According to optB88-vdW//r2SCAN+rVV10, an inhibitor layer of phenol (bound by phenol → C6H5O* + H*, opening a bond of the surface) on SiOCH, modeled as methylated amorphous SiO2 with 2.8 Si-CH3 and 1.4 OH per nm² (1.45 nm² surface unit cell) (remark: r2SCAN+rVV10 missed its lab check on layers' densities and losses; one patch of a glass that a learned potential made; the slab may have a lower form; this layer may not form) has a reaction energy per added molecule from 0 to 0.7 per nm² of -1.07 eV, a reaction energy per added molecule from 0.7 to 1.4 per nm² of -0.90 eV, a reaction energy per added molecule from 1.4 to 2.1 per nm² of -1.22 eV, a reaction energy per added molecule from 2.1 to 2.8 per nm² of -0.66 eV and a reaction energy per added molecule from 2.8 to 3.4 per nm² of -0.94 eV.
At the scalar-relativistic r2SCAN level, an isolated pair of neutral Na and Hf atoms (lowest electronic state found, spin-unrestricted) shows a number of unpaired electrons (n_α − n_β) at r = 1.2 Å of 3, a number of unpaired electrons (n_α − n_β) at r = 1.3 Å of 3, a number of unpaired electrons (n_α − n_β) at r = 1.4 Å of 3, a number of unpaired electrons (n_α − n_β) at r = 1.5 Å of 3, a number of unpaired electrons (n_α − n_β) at r = 1.6 Å of 3 and a number of unpaired electrons (n_α − n_β) at r = 1.8 Å of 3.
At the rev-vdW-DF2 level, the band of the Ge-H stretch of GeH bonded to Ge and two Si (one mode per cell) at the reacting site after the step PH3(g) → PH2* + H* (at the two atoms of one dimer (bare Ge and bare Ge)) on clean Si(001)-2×1 (2.4 nm² cell) (remark: not checked against measurements; the product may have lower forms) shows an IR intensity per cell with the field normal to the surface of 18 km/mol.
According to rev-vdW-DF2 on r2SCAN+rVV10 geometries, Li single atom + V_Se(top) + V_Se(bottom), same column, in free-standing 1H-WSe2 monolayer (remark: the same calculation in r2SCAN+rVV10 missed its lab check) has an E_b at the lowest-energy site, relative to the free atom (positive = bound) of 2.05 eV and a most favorable site energy, adatom on the perfect sheet as reference of -1.03 eV.
According to rev-vdW-DF2, the reaction CH2NC* + O* → CHNC* + OH* on Ru(0001) has a C-H bond length in the transition state (breaking bond) of 1.39 Å, a H···O distance in the TS geometry (bond making) of 1.35 Å, a ν_imag of the transition state (magnitude, slab frozen) of 1541 cm⁻¹, a net Bader charge of the adsorbate at the transition state of -1.40 e and a ZPVE correction to the forward barrier height of -0.18 eV.
At the HSE06 level, P on Ga's site in zinc-blende GaSb (F-43m) (remark: a charge may not be stable) shows a most positive stable charge state of 2 e.
At the ωB97M-V/SMD//B3LYP-D4 level, the aqueous cleavage of the Si-O bond of Si(CH=CH2)(OH)2-OSiH3 (a cluster model of a low-k film or a silane's monolayer) by water (helped by H3PO4) (3 extra explicit H2O, [etchant] = 1 M, associative pathway) (remark: this method missed its lab check; in ωB97M-V/SMD it lies below a neighboring minimum, so is no barrier from that side) shows a ΔG‡(TS2, H transfer) measured from the separated reactants at 25 °C of 83.5 kJ mol⁻¹.
According to scalar-relativistic CCSD(T), a two-atom system of uncharged Mg and K in free space (vs. E_cm, classical scattering on the repulsive part of V(r), lowest state found) (remark: not checked against measurements) has a MTCS at 100 eV of 3.23 Å², a MTCS at 300 eV of 1.61 Å², a MTCS at 1000 eV of 0.717 Å² and a MTCS at 3000 eV of 0.297 Å².
According to harmonic transition-state theory on RPBE//rev-vdW-DF2, the reaction Al(acac)(CH3)* → Al(CH3)* + acac* on Cu(111) (acac: acetylacetonate) has a log10 of the rate constant of the forward reaction in s⁻¹ at 200 °C of -9.0, a log10 of the rate constant of the forward reaction in s⁻¹ at 300 °C of -5.0, a log10 of the rate constant of the forward reaction in s⁻¹ at 400 °C of -2.3 and a log10 of the reverse rate coefficient in s⁻¹ per surface site at 300 °C, for unit coverages of the reacting species of 11.4.
At the HSE06-D3(BJ)//r2SCAN+rVV10 level, the reaction O-[C3H9Si]* + MoCl5 → O-MoCl4* + [C3H9Si]Cl at a full inhibitor layer of (dimethylamino)trimethylsilane (bound by SiMe3(NMe2) + H* → SiC3H9* + C2H7N; 3.9 per nm²) on amorphous Ta2O5 surface with an OH density of 4.7 nm⁻² (1.27 nm² surface unit cell) (remark: not checked against measurements; one patch of a glass that a learned potential made; other bonds change too; the slab has a lower form) shows a ΔE_r for forming the adsorbed products from the non-interacting reactants of 1.12 eV and a reaction energy between isolated reactants and isolated products of -1.13 eV.
At the ωB97M-V//PBE0-D3(BJ) level, the gas-phase reaction [B(nPr)3]2 → 2 B(nPr)3 (remark: not checked against measurements; the dimer is a loose pair) shows a dissociation enthalpy ΔH at 298 K of 37.7 kJ mol⁻¹, a ΔG_rxn at 298 K and 1 bar of -18 kJ mol⁻¹, a ΔG_rxn at 500 K and 1 bar of -60 kJ mol⁻¹ and a ΔG_rxn at 700 K and 1 bar of -102 kJ mol⁻¹.
At the PBEsol level, polar orthorhombic (Pca21) HfO2 with Gd on 3.12% of the cation sites and F on 1.56% of the anion sites (stress-free, one quasi-random Hf31GdO63F cell, uniform polarization reversal through the tetragonal structure) (remark: the same calculation in r2SCAN+rVV10 missed its lab check; real films switch at far lower fields) shows a homogeneous-switching coercive field from the path's steepest slope, forward of 18.0 MV/cm and an intrinsic coercive field from the maximum slope of the switching path, backward of 17.2 MV/cm.
At the RPBE//rev-vdW-DF2 level, the reaction CH3Br* → CH3* + Br* on Si-terminated hexagonal MoSi2(10-11) (remark: not checked against measurements; the surface itself rearranges) shows a reaction energy with each species adsorbed separately of -1.55 eV.
According to CCSD(T)//ωB97X-D3(BJ), the appearance of Cl⁺ from gaseous ScHCl2 under electron impact (co-products: ScHCl + 2 e⁻) (remark: not checked against measurements) has a thermodynamic threshold energy at 0 K of 18.25 eV.
At the r2SCAN ΔSCF on r2SCAN+rVV10 geometries level, a C atom (bonded to H and 2 C, and to Mo of the surface; one of 4 alike) of intact adsorbed MgCp2 on clean Mo(110) surface (at a coverage of 0.89/nm²) (remark: its lab check passed, but had no case like this; partly dissociated, with a bond stretched by over 18%) shows a C 1s binding energy (referenced to the Fermi level, calibrated to one measured line) of 283.79 eV.
According to dielectric-dependent range-separated hybrid r2SCAN, zirconium adatom on free-standing single-layer 1T-ZrSe2 (remark: a further charge may be stable) has a ground-state charge for electron chemical potential at midgap of 1 e, a maximum stable charge state of 2 e and a lowest stable charge state of -2 e.